Computed values

According to DFT (r2SCAN), potassium-site barium in cubic perovskite potassium iron(II) fluoride (1 out of 8) (remark: doubtful: the cells may be in different spin or electronic states, so their differences needn't come from the stated change) has a change in volume per atom of 3.019 %.
According to DFT (r2SCAN), titanium-site antimony in MgTiF6 (magnesium hexafluorotitanate) (R-3) (1 out of 4) (remark: doubtful: the cells may differ in a second way, such as a distortion that only some of them made, so their differences needn't come from the stated change) has a change in volume per atom of -5.186 %.
According to DFT (r2SCAN), B substituting for Ga in GaAl3N2P2 (P3m1) (1 in 4) has a change in volume per atom of 4.470 %.
According to DFT (PBEsol), molybdenum-site tin (site 2 of 3) in Cr2 Mo3 N8 W3 (P3m1) (16.7% Sn-doped) has a change in volume per atom of 3.401 %.
At the DFT (PBEsol) level, indium-site bismuth in Al1 In2 Te4 (I-42m) (1 out of 8) (remark: doubtful) shows a change in volume per atom of -0.609 %.
According to DFT (r2SCAN), molybdenum-site tin in Mo3 O8 Zn2 (P63mc) (1 out of 6) (remark: doubtful: the cells may differ in a second way, such as a distortion that only some of them made, so their differences needn't come from the stated change) has a change in volume per atom of 0.237 %.
At the DFT (PBEsol) level, nitrogen-site boron in Cr3 N1 Pt1 (Pm-3m) (1 out of 8) (remark: doubtful) shows a change in volume per atom of 0.781 %.
According to DFT (r2SCAN), titanium-site copper in Heusler TiCo2Al (Fm-3m) (25% Cu-doped) (remark: doubtful) has a change in volume per atom of -1.682 %.
According to DFT (r2SCAN), Br substituting for N in pyrite-type PdN2 (Pa-3) (1 in 32) (remark: doubtful: the k-mesh, or the interpolation on it, may be too coarse) has a change in volume per atom of 5.302 %.
According to DFT (r2SCAN), In substituting for Zn (site 2 of 5) in Y2AuZn7 (C222) (1 in 21) has a change in volume per atom of 1.379 %.
According to DFT (r2SCAN), N substituting for O (site 2 of 2) in LaAuOS (P21) (1 in 8) (remark: doubtful: the cells may differ in a second way, such as a distortion that only some of them made, so their differences needn't come from the stated change) has a change in volume per atom of 1.071 %.
At the DFT (r2SCAN) level, gallium-site indium in Co1 Ga1 Y1 (P31m) (1 out of 9) shows a change in volume per atom of 1.539 %.
At the DFT (r2SCAN) level, Pd substituting for Si in YSi2 (P6/mmm) (1 in 16) (remark: doubtful: the k-mesh, or the interpolation on it, may be too coarse) shows a change in volume per atom of -0.351 %.
At the hybrid DFT (HSE06) level, oxygen-site sulfur (next to 2 Bi) in Bi6 Mo1 O12 (R-3) (1 out of 24) (remark: doubtful: the cells may differ in a second way, such as a distortion that only some of them made, so their differences needn't come from the stated change) shows a change in volume per atom of 9.671 %.
According to DFT (r2SCAN), lithium-site aluminum in α-lithium oxide (1 out of 32) (remark: doubtful) has a change in volume per atom of 4.317 %.
At the DFT (r2SCAN) level, barium-site scandium in Ba2 La1 O6 Ru1 (R-3) (1 out of 6) (remark: not the ground state) shows a change in volume per atom of -3.409 %.
According to DFT (r2SCAN), oxygen-site arsenic (6-fold site) in Ba4 Ir2 O9 (P-3m1) (1 out of 18) has a change in volume per atom of 0.915 %.
According to DFT (r2SCAN), zinc-site rhenium in zinc-blende ZnS (25% Re-doped) (remark: doubtful) has a change in volume per atom of 0.036 %.
According to hybrid DFT (HSE06), Cl substituting for F (site 2 of 3) in Na3NiF6 (P21/c) (1 in 24) has a change in volume per atom of 3.234 %.
At the r2SCAN+rVV10 level, germanium-site cobalt (site 1 of 2) in Ge3 Te4 (R-3m) (1 out of 12) (remark: doubtful: the k-mesh, or the interpolation on it, may be too coarse) shows a change in volume per atom of 0.181 %.
According to DFT (r2SCAN), iron-site tin in L12 Fe3Pt (1 out of 24) (remark: doubtful: the cells may differ in a second way, such as a distortion that only some of them made, so their differences needn't come from the stated change) has a change in volume per atom of 1.926 %.
According to DFT (r2SCAN), ruthenium-site copper (site 2 of 2) in 6H-barium ruthenate (P63/mmc) (1 out of 6) (remark: doubtful: the cells may be in different spin or electronic states, so their differences needn't come from the stated change) has a change in volume per atom of 1.787 %.